CrRh4CuGa2 (P4/mmm) was studied in r²SCAN+rVV10, where its average volume per atom equals 13 Å³/atom.